First-principles data

r2SCAN+U run on MnCuTeO6 (C2), element: Li finished: average binding energy of interstitial Li = 3.55 eV/atom, average Li insertion potential vs. Li metal = 3.55 V, volumetric strain ΔV/V0 due to filling with Li = 11.2 %, moles of Li atoms taken up per mole of host formula units = 1, ΔE vs. competing phases (Li-filled host) = 35 meV per atom